Simulation summary

formula, space group, case, theory, calculated band-gap energy [eV]
Ta4Pt5Zn, P4/mmm, "(101) surface, 11.1 Å film", HISS, 0.00
ZnCd4Se2Te3, Cm, -, HSE06, 1.22
NaNiO2, P21/c, "(010) surface, 13.5 Å film", r2SCAN, 0.38
Ru3TaTi2, "Cmmm, #65", "(010) slab, film 13.0 angstroms in thickness", WC, 0.00